[TASK] S vacancy near the interface of an amorphous HfO2 layer on a WS2 monolayer, 1.5 Å into the monolayer WS2 from interface 2, at a site bonded to 3 W (remark: one site in one model; the same calculation in HSE06 missed its lab check): transition level above valence band of monolayer WS2 (0/-1) = 1.53 eV